Computed values

Calculations on TiTa4Nb4 (space group I4/mmm) with r2SCAN yield a slope of ln(magnetic moment) vs. ln(volume) of 7.88 and a bulk modulus B of 176 GPa. With r²SCAN+U+rVV10, we obtain for CoMn$_{2}$O$_{6}$ (space group C2/m, monoclinic) a Co-site V$_{zz}$ of 12.4 ×10²¹ V/m², a η$_{Q}$(Co) of 0.40, a Co quadrupolar coupling constant C$_{Q}$ (absolute value) of 126 MHz, a Co NQR frequency ν$_{NQR}$ (highest line) of 26.7 MHz, a Mn-site V$_{zz}$ of 2.15 ×10²¹ V/m² and a η$_{Q}$(Mn) of 0.05.